First-principles data

C at the symmetric [1-100] tilt grain boundary with (11-22) boundary plane in hcp Ru, one segregated atom for every 0.95 nm² of boundary by r²SCAN (remark: not checked against measurements; the host has moments that may be an artifact) => free-surface segregation energy from an interstitial site in bulk Ru (negative if bound) (solute at its most stable site on either fracture surface) -1.77 eV
N at the coincidence boundary between Ru (0001) and TiN (001), Γ = 1/1.01 atoms/nm², 16:11 interface supercell, twisted by 4.3°, TiN lattice strained 3.1% and -0.2% by r²SCAN (remark: not checked against measurements; an idealized interface, with no sites tried inside the TiN) => free-surface segregation energy from an interstitial site in bulk Ru (negative if bound) (solute on the Ru fracture surface) -3.19 eV